We ran DFT-HSE06 on the (010) surface plane of BaZnInGa2 in Imm2 (11.3 Å thick layer) (remark: doubtful: it includes the strain energy of another functional's geometry) and found that its surface formation energy is 0.7 J m-2.
We ran HSE06+D3 on Zr4N4AtI3 in Fmm2 and found that its average distance d_avg from I to the 2 nearest atoms is 2.960 angstrom.
We ran DFT-r2SCAN on a neutral O vacancy in MgH6Cu3O6Cl2 in P-3m1 (36-atom cell) and found that its theoretical largest spacing between adjacent energy levels near the Fermi level is 1.935 eV and its theoretical E_LUMO − E_HOMO is 0.827 eV.
We ran optPBE-vdW on a substitutional Sr dopant in hexagonal close-packed Ti (with 5.56% strontium) and found that its electronic DOS in a window of about ±0.4 eV centered on the Fermi energy is 1.372 states/eV per atom.